Calculated properties

According to r²SCAN+rVV10, Sn2SbSe6 (C2/m, monoclinic) has a total DOS at the Fermi energy calculated with SOC of 0.20 per eV per atom.
According to DFT-r2SCAN, Ti4GaC2Se (P-6m2, hexagonal) has an ε_1 at 633 nm of 3.3 and an imaginary relative permittivity (2nk) at 633 nm of 18.
At the r²SCAN+rVV10 level, SrPt2SnBi (P21/m) shows a calculated bandgap energy of 0.00 eV.
At the DFT-r2SCAN level, ScTaRh6 (Fm-3m) shows a calculated E_g^SOC of 0.00 eV.
According to DFT-r2SCAN, BaIn (Cmcm, orthorhombic) has a zz component of the In electric-field-gradient tensor in its principal axis system of 3.74 ×10²¹ V/m², an EFG asymmetry parameter η at the In site of 0.63, an absolute value of the nuclear quadrupole coupling constant of indium of 69.9 MHz and a highest zero-field quadrupole resonance frequency of the In nuclei of 11.3 MHz.
According to DFT-r2SCAN, Fe2Pd3Pt (Cmmm) has a bulk modulus K of 193 GPa.
According to DFT-r2SCAN, ScCoCuAl (F-43m, cubic) has a g(E_F) of 0.44 per eV per atom.
At the r²SCAN+rVV10 level, C4H7NO2S (P2_12_12_1, orthorhombic) shows a pressure coefficient of the band gap dE_g/dP of 28.3 meV/GPa, a calculated dE_g/d ln V of -0.54 eV, a calculated volume deformation potential of the minimum direct band gap of 0.69 eV and an incompressibility K of 19.1 GPa.
According to DFT-r2SCAN, CuNbO3 (P-1, triclinic) has a 3d orbital population per Cu atom (occupied states) of 9.6, a DOS-weighted average of E − E_VBM over occupied Cu 3d states of -1.03 eV, a 4d orbital population per Nb atom (occupied states) of 2.6, a DOS-weighted average of E − E_VBM over occupied Nb 4d states of -5.63 eV, a 2p orbital population per O atom (occupied states) of 4.9 and a DOS-weighted average of E − E_VBM over occupied O 2p states of -4.81 eV.
At the DFT-r2SCAN level, the 193Ir Mössbauer spectrum of LaIrGa6 (P4/mmm) shows an isomeric shift of iridium referred to Ir metal of 0.15 mm/s.
At the r²SCAN+rVV10 level, RbV5Te8 (C2/m, monoclinic) shows a product of resistivity and electron mean free path along the least favourable axis of 223 ×10⁻¹⁶ Ω m² and a current spin polarisation P of 70 %.
At the r²SCAN+U level, VMoO2 (Pc, monoclinic) shows a mean V Bader volume of 8.0 Å3, a mean Mo Bader volume of 19.3 Å3 and a mean O Bader volume of 11.5 Å3.